## a-In–Ga–Zn–O with cation ratio In:Ga:Zn = 3:1:1, In atom (bonded to 5 O and 1 H; to 6 O without the defect; 1.97 Å from the defect) at an O vacancy with one H 3.6 Å away (charge -1; as H on metal; the missing O was bonded to 3 In; the metals nearest to the vacant site are Ga at 1.7 Å, In at 1.7 Å, In at 2.3 Å, In at 3.1 Å and In at 3.1 Å)
r2SCAN results
remark: such values missed their lab check, which had only other elements; a learned potential made the glass; it may ionize in a larger cell; metals trap two of the electrons, and in HSE06 such forms are almost never as stable as charge +1
C_Q(¹¹⁵In): -265 MHz
quadrupolar asymmetry parameter η_Q: 0.82

## SiH2I2 on clean Ni(111), associative (non-dissociative) adsorption at 1.20 nm⁻²
r2SCAN+rVV10 results
remark: at best metastable, as a reacted form is lower in r2SCAN+rVV10
d_min(I_ads-Ni_surf): 2.64 Å
largest change in I-Si bond length on adsorption: 0.115 Å
largest change in Si-H bond length on adsorption: 0.012 Å

## SiH2Cl2 on GaAs(100)-(2×2) whose outermost layer consists of As-S pairs, associative (non-dissociative) adsorption at 0.78 nm⁻²
rev-vdW-DF2//r2SCAN+rVV10 results
remark: not checked against measurements
E_ads (negative for stable adsorption): -0.47 eV

## clean Mo(110), F atom (bonded to 3 Mo of the surface; one of 3 alike) of reacted ClF3 (split into Cl (on Mo) and 3 × F (on Mo)), coverage 0.89 × 10¹⁴ cm⁻²
r2SCAN ΔSCF on r2SCAN+rVV10 geometries results
remark: not checked against measurements; other products may be lower
ΔE_B(F 1s) + Φ(adsorbate-free surface), relative to the average over 3 F bonded to Cl in gaseous ClF3: -3.89 eV
initial-state part of the F 1s shift (relative to F bonded to Cl in gaseous ClF3, a mean over 3 such atoms, after adding the adsorbate-free surface's work function): -0.68 eV
final-state (screening) part of the F 1s shift (relative to F bonded to Cl in gaseous ClF3, a mean over 3 such atoms, after adding the adsorbate-free surface's work function): -3.21 eV

## amorphous Ga-Zn oxide (Ga:Zn = 1:5), O atom (bonded to 4 Zn; to 5 Zn without the defect; 3.14 Å from the defect) at interstitial H (charge +1; as a hydroxyl; nearest metals Zn at 2.3 Å, Zn at 2.3 Å, Zn at 2.4 Å, Zn at 2.6 Å and Zn at 2.9 Å)
HSE06 on r2SCAN geometries results
remark: such values missed their lab check; a learned potential made the glass
C_Q (e²qQ/h) of ¹⁷O: -2.90 MHz

## gas-phase dissociation PMe2(NEtMe) → PMe(NEtMe) + CH3
CCSD(T)//ωB97X-D3(BJ) results
remark: not checked against measurements
BDE(0 K): 2.95 eV

## GaHF2 + H2 → GaH2F + HF (gas-phase protonolysis)
ωB97X-D3(BJ) results
d(Ga–H) of the new bond in the first product: 1.55 Å
Mayer bond index for the Ga-H bond formed in the first product: 0.96
Hirshfeld charge of Ga in the first product: 0.54 e
distance between the newly bonded H and F atoms in the second product: 0.93 Å
MBO(H–F) for the new bond in the second product: 0.97

## the reaction Co(CH2CHCH)(CO)3* → Co(CO)3* + CH2CHCH* on Co/Si-terminated CoSi2(110)
optB88-vdW//rev-vdW-DF2 results
remark: the same calculation in rev-vdW-DF2 missed its lab check; further bonds break past the saddle
intrinsic activation energy of the surface step, from the adsorbed reactant: 0.17 eV

## rutile TiO2 (P42/mnm), Y on Ti's site, charge 0, spin 1/2, about C1 symmetry, nucleus: Ti with 6 O at 1.83 to 2.11 Å, 2.11 Å from the atom with the most spin
HSE06 results
remark: the sign means little, as η is near 1
⁴⁷Ti quadrupolar coupling constant: -18.1 MHz
electric field gradient asymmetry parameter: 0.93

## interstitial oxygen near the SiO2-on-Si0.5Ge0.5(001) interface, Si0.5Ge0.5 strained to Si, in Si0.5Ge0.5, 1.7 Å from interface 1, bonds to 2 Si in charge state 0, to 3 Si in charge state -2
HSE06 results
remark: one site in one model; its depth differs with its charge; this method missed its lab check
Hubbard U of the defect level, U_eff, with q = -1 as the middle charge state: -3.84 eV

## N vacancy with added H near the Al2O3/GaN(0001) interface, depth 6.2 Å in the GaN, N-polar (000-1) face against Al2O3, interface 2
r2SCAN results
remark: one site in one model; the passivant doesn't stay bonded at the defect; the same calculation in HSE06 missed its lab check
thermodynamic charge transition level ε(+2/0) referenced to the GaN valence band maximum: 1.59 eV

## surface reaction SiH3Cl_ad → SiH3_ad + Cl_ad on Si-terminated MoSi2(112) (tetragonal phase) in the presence of 6.5 coadsorbed Br per nm², 1.24 nm² surface supercell
harmonic transition-state theory on RPBE//rev-vdW-DF2 results
remark: the layer has a lower arrangement that the search missed; the barrier may be too high, as the path starts above the reactants' lowest state; the surface itself rearranges; the layer rearranges into a higher form than its reference, and a lower one may exist
log10 of the reactive sticking probability at 300 °C, assuming no blocking by the layer: -30.8

## tetragonal SrTiO3, gold substitutional on titanium (Au_Ti), M_tot = 0 μ_B at q = -1, M_tot = 1 μ_B at q = -2
r2SCAN results
remark: one charge is never the lowest (negative U); depends on the cell's size; may include a distortion of the host itself; such energies were too low in their lab check
optical ionization energy (vertical) for electron detrapping from charge -2: 1.39 eV
E_em for hole capture at q = -2 (vertical, if radiative): 0.91 eV

## Zr on Si's site near the interface of orthorhombic Hf0.5Zr0.5O2(100) on amorphous SiO2, 1.1 Å into the amorphous SiO2 from interface 1, at a site bonded to 4 O
r2SCAN results
remark: one site in one model; one charge is only metastable; the same calculation in HSE06 missed its lab check
(0/-1) charge transition level above the VBM of orthorhombic Hf0.5Zr0.5O2: 4.71 eV

## lone tantalum adatom on suspended monolayer 1H-MoTe2 with one oxygen dopant replacing an Te atom of the upper face
HSE06+rVV10 on r2SCAN+rVV10 geometries results
remark: the same calculation in r2SCAN+rVV10 missed its lab check
depth of the deepest binding site below the free-atom energy (positive if bound): 7.71 eV
energy relative to an adatom on the pristine sheet at its deepest site: -5.30 eV

## short-circuited HfN(111)/Hf0.5Zr0.5O2(001)/HfN(111) capacitor with a polar Pca2_1 film and N-terminated electrodes, 8 cation planes thick, ordered alloy, rock-salt HfN strained to fit the film, abrupt single-domain model, polarization counted from cubic fluorite, at the interface that the polarization points away from
r2SCAN+rVV10 results
remark: not checked against measurements; the electrode is strained by up to 5.3%; an electrode reconstructed
number of contacts per unit area between film O and electrode Hf atoms: 7.6 per nm²
minimum O(film)–Hf(electrode) interatomic distance d_min: 2.17 Å
mean separation of film O and electrode Hf atoms in contact across the interface: 2.20 Å
areal number density of hafnium–hafnium contacts between film and electrode: 5.0 per nm²
minimum Hf–Hf contact distance across the film/electrode interface: 3.24 Å
⟨d⟩ of Hf(film)–Hf(electrode) contacts: 3.68 Å

## a-Si3N4 surface at coverages of 4.3 nm⁻² for NH2 and 4.3 nm⁻² for NH, etch step (*N)3Si(NH2) + HF(g) + H2O(g) → (*N)2SiF(NH2) + *NH + H2O(g) (HF breaking the Si-N back bond, with H2O as the proton's relay), reacting Si initially has N nearest neighbors at 1.72, 1.75, 1.77 and 1.77 Å and loses its bond to the one at 1.77 Å, 1.16 nm² cell
r2SCAN+rVV10 results
remark: not checked against measurements; a proton is already shared or passed in the adsorbed state; one patch of a glass that a learned potential made; one site of one small amorphous model; the surface is metastable, as it has a lower form
pre-reaction coadsorption energy of the two molecules (negative values indicate binding): -1.65 eV

## fluorite CaF2, vacancy–oxygen defect pair (V_F–O_F), charge state -1, C_2v symmetry
PBEsol at r2SCAN's lattice results
average distance between the defect O atom and 4 neighboring Ca atoms: 2.215 Å

## Al(CH3)Cl2 + HCl → AlCl3 + CH4 (gas-phase protonolysis)
PBE0-D3(BJ)//ωB97X-D3(BJ) results
remark: the same calculation in ωB97M-V missed its lab check on activation energies
enthalpy of activation at 298 K (singlet pathway, from separated reactants): -1.0 kJ/mol

## gas-phase ligand exchange between RuHCl(CO)3 and SiH4 to form RuH2(CO)3 and SiH3Cl
transition-state theory with Eckart tunneling on ωB97M-V//ωB97X-D3(BJ) results
remark: not checked against measurements; overstated, as the saddle lies below the reactants
common logarithm of the high-pressure limiting rate coefficient in cm³ molecule⁻¹ s⁻¹ at 100 °C: -14.8
common logarithm of the high-pressure limiting rate coefficient in cm³ molecule⁻¹ s⁻¹ at 200 °C: -14.6
common logarithm of the high-pressure limiting rate coefficient in cm³ molecule⁻¹ s⁻¹ at 300 °C: -14.4
common logarithm of the high-pressure limiting rate coefficient in cm³ molecule⁻¹ s⁻¹ at 400 °C: -14.3

## gas-phase fragmentation of ZrCl3(NSi2H6) into separated NSi2H6⁺ (isomerized) and ZrCl3⁻ ions by inelastic electron scattering
CCSD(T)//ωB97X-D3(BJ) results
remark: not checked against measurements; a ground state's spin is unsure
reaction threshold energy from thermochemistry at 0 K: 9.06 eV

## gas-phase dissociative ionization e⁻ + Ge(NH2)(dmamp) → Ge(dmamp) + NH2⁺ + 2 e⁻, dmamp: 1-dimethylamino-2-methyl-2-propoxo
r2SCAN-D4//ωB97X-D3(BJ) results
remark: not checked against measurements
reaction threshold energy from thermochemistry at 0 K: 14.40 eV

## the Σ3 (111)[1-10] symmetric tilt grain boundary in CsCl-type RhAl, pulled along its normal at 0 K with the lateral lattice held, 28-site bicrystal 4.2 Å across at its narrowest with boundaries 12 Å apart, 450 eV cutoff, strain counted from the clean bicrystal's length, tension positive
r2SCAN results
σ_nn(ε = 12%): 17.3 GPa

## bare bixbyite Y2O3(111), reaction Y* + 3 HCl(g) + en(g) → Y vacancy holding 3 H + YCl3(en)(g) (en = ethylenediamine) at a top Y atom (originally bonded to 5 O), 1.94 nm² cell
HSE06-D3(BJ)//r2SCAN+rVV10 results
remark: not checked against measurements
net reaction energy per atom removed: -2.58 eV